ferroelectric LiNbO3, hydrogen-for-oxygen substitution
functional: HSE
remark: a further charge may be stable; this method missed its lab check
highest stable charge: 3 e
lowest stable charge: 0.00 e

ScAl7N8 (space group Cm), As on N's site, an ordered alloy, on the 2a site with 4 Al neighbours at a mean 1.94 Å
functional: r2SCAN with HSE06 band edges
remark: a further charge may be stable; the carriers may be the host's own; a charge may not be stable
highest stable charge: 6 e

zinc-blende CdS (space group F-43m), Sb on Cd's site
functional: DD-RSH-CAM
remark: a further charge may be stable
highest stable charge: 3 e
lowest stable charge: 0.00 e

baddeleyite-type HfO2, arsenic-for-oxygen substitution, 4e site, 3 Hf + 1 O neighbors, mean distance 2.19 Å
functional: HSE
remark: a further charge may be stable; not checked against measurements
highest stable charge: 5 e
lowest stable charge: -1 e

ceria (CeO2) (space group Fm-3m), Na on Ce's site
functional: r2SCAN with HSE06 band edges
remark: a further charge may be stable
highest stable charge: 1 e
lowest stable charge: -3 e

ordered Ge0.25Si0.75 (space group P-4m2, No. 115), manganese-for-germanium substitution, ordered alloy
functional: DD-RSH-CAM
remark: a charge may not be stable; this method missed its lab check
highest stable charge: 1 e

ordered Ga0.125Al0.875N (space group Cm, No. 8), cobalt at an interstitial site, ordered alloy
functional: r2SCAN with HSE06 band edges
remark: a lower state may be missing; a further charge may be stable
highest stable charge: 3 e
lowest stable charge: -1 e

cubic SrTiO3 (space group Pm-3m), Y on Ti's site
functional: HSE
remark: a further charge may be stable; not checked against measurements
highest stable charge: 0.00 e
lowest stable charge: -1 e

wurtzite InN, aluminum at an interstitial site
functional: DD-RSH-CAM
remark: a further charge may be stable; a lower state may be missing; this method missed its lab check
highest stable charge: 3 e
lowest stable charge: 0.00 e

Ge-I, manganese at an interstitial site
functional: r2SCAN with HSE06 band edges
remark: a lower state may be missing; a charge may not be stable; this method missed its lab check
highest stable charge: 2 e

ordered Hf0.5Zr0.5O2 (space group P-1, No. 2), arsenic-for-oxygen substitution, ordered alloy, 2i site coordinated by 1 Hf, 2 Zr and 1 O, mean distance 2.20 Å
functional: HSE
remark: a further charge may be stable; not checked against measurements
highest stable charge: 5 e
lowest stable charge: -1 e

cubic O3Y2 (space group Ia-3, No. 206), hydrogen at an interstitial site
functional: HSE
remark: a lower state may be missing
highest stable charge: 1 e
lowest stable charge: -1 e

cristobalite-like GeSe2 (space group I-42d, No. 122), nitrogen-for-selenium substitution
functional: HSE
remark: a lower state may be missing; a further charge may be stable; not checked against measurements
highest stable charge: 1 e
lowest stable charge: -1 e

tungstenite (S2W) (space group P63/mmc, No. 194), magnesium at an interstitial site
functional: HSE
remark: a further charge may be stable; a lower state may be missing; this method missed its lab check
highest stable charge: 2 e
lowest stable charge: 0.00 e

zinc-blende GeSi (space group F-43m), F on Ge's site
functional: r2SCAN with HSE06 band edges
highest stable charge: 1 e
lowest stable charge: -1 e

FeSi-type RuSi (space group P213), Se on Si's site
functional: r2SCAN with HSE06 band edges
remark: a further charge may be stable; this method missed its lab check
highest stable charge: 2 e
lowest stable charge: 0.00 e

cuprite Cu2O, boron-for-copper substitution
functional: r2SCAN with HSE06 band edges
remark: a further charge may be stable
highest stable charge: 2 e
lowest stable charge: 0.00 e

GaInO4Zn (space group R3m, No. 160), silicon-for-gallium substitution
functional: DD-RSH-CAM
remark: a further charge may be stable; this method missed its lab check
highest stable charge: 1 e
lowest stable charge: 0.00 e

CuAu-I Ga0.5Al0.5As, zinc at an interstitial site, ordered alloy
functional: HSE
remark: a further charge may be stable; a lower state may be missing; this method missed its lab check
highest stable charge: 2 e
lowest stable charge: 0.00 e

C (space group Fd-3m, No. 227), bromine on a lattice site
functional: HSE
highest stable charge: 3 e
lowest stable charge: -1 e

B4 OZn, aluminum-for-zinc substitution
functional: HSE
remark: a further charge may be stable; this method missed its lab check
highest stable charge: 1 e
lowest stable charge: 0.00 e

Ge4Se3S (space group P-1), F on S's site, an ordered alloy
functional: DD-RSH-CAM
remark: this method missed its lab check
highest stable charge: 1 e
lowest stable charge: -1 e

2H-WSe2 (space group P63/mmc), Pt on W's site
functional: DD-RSH-CAM
highest stable charge: 1 e

an adatom of H on free-standing monolayer GeSe (puckered)
functional: dielectric-dependent range-separated hybrid r2SCAN
highest stable charge: 1 e
lowest stable charge: -1 e

hexagonal La2O3 (space group P-3m1, No. 164), carbon-for-lanthanum substitution
functional: r2SCAN with HSE06 band edges
remark: a further charge may be stable; this method missed its lab check
highest stable charge: 1 e
lowest stable charge: -1 e

cubic AlP, iron-for-aluminum substitution
functional: DD-RSH-CAM
remark: a further charge may be stable; this method missed its lab check
highest stable charge: 0.00 e
lowest stable charge: -1 e

argutite (GeO2), sodium-for-germanium substitution
functional: DD-RSH-CAM
remark: a further charge may be stable
highest stable charge: 0.00 e
lowest stable charge: -3 e

Mo-site vacancy in a freestanding trigonal-prismatic (2H) MoSe2 monolayer
functional: dielectric-dependent range-separated hybrid r2SCAN
remark: a charge is only barely stable
highest stable charge: 1 e
lowest stable charge: -2 e

ZrSiO4 (space group I41/amd), P on Zr's site
functional: DD-RSH-CAM
remark: this method missed its lab check
highest stable charge: 1 e

ordered In0.75Al0.25As (space group P-43m, No. 215), silicon-for-arsenic substitution, ordered alloy
functional: DD-RSH-CAM
remark: this method missed its lab check
highest stable charge: 0.00 e
lowest stable charge: -1 e

3R-MoS2, silicon-for-molybdenum substitution
functional: HSE
highest stable charge: 0.00 e
lowest stable charge: -2 e

GaSb-I, molybdenum-for-gallium substitution
functional: DD-RSH-CAM
highest stable charge: 1 e
lowest stable charge: -1 e